With r²SCAN, we obtain for YPd4CuGa2 (space group P4/mmm) a density ρ of 9.468 g/cm3, a mean nearest-neighbour distance of 2.690 Å, an a-axis length of 4.416 Å, a length of lattice vector c of 6.453 Å and a mean Pd-site bond distance (CN = 13) of 2.869 Å.